DFT results

crystal & symmetry & functional & C44 [GPa] & Poisson's ratio from the Hill-averaged bulk and shear moduli & polycrystalline longitudinal sound velocity [km s⁻¹] & vt (polycrystal) [km s⁻¹] & Debye temperature from elastic constants [K] \\
\hline
VInCaF6 & P312, no. 149 & PET-OMat-S (machine-learned potential) & 9.67 & 0.335 & 3.577 & 1.781 & 224.5 \\
K2SiH6 (potassium hexahydridosilicate) & P-3m1, no. 164 & PET-OMat-S+D3(BJ) (machine-learned potential) & 14.24 & 0.225 & 5.103 & 3.039 & 440.7 \\
ScCsSe2 & R-3m, no. 166 & SevenNet-l3i5 (machine-learned potential) & 18.92 & 0.276 & 3.662 & 2.037 & 218.0 \\
ZnMoV2 & P4/nmm, no. 129 & MACE-MPA-0 (machine-learned potential) & 30.72 & 0.379 & 5.552 & 2.452 & 339.2 \\